Within GGA-PBEsol, Ce2Co2Zn in No. 64 is found to have a log10 of the Kondo temperature TK in K of 3.9, a fraction of time with no 4f electrons on Ce within the Kondo model of 41 % and a mean hybridisation ⟨Δ_4f⟩ from −3 to 0 eV relative to EF of 319 meV. Within GGA-PBEsol, CeMg6Zn3 in No. 191 is found to have a log10 of the Kondo temperature TK in K of 2.2, a fraction of time with no 4f electrons on Ce within the Kondo model of 7 % and a mean hybridisation ⟨Δ_4f⟩ from −3 to 0 eV relative to EF of 46 meV. CeB6 in No. 221 was studied in GGA-PBEsol, where its log10 of the Kondo temperature TK in K equals 1.3, its fraction of time with no 4f electrons on Ce within the Kondo model equals 1 % and its mean hybridisation ⟨Δ_4f⟩ from −3 to 0 eV relative to EF equals 88 meV.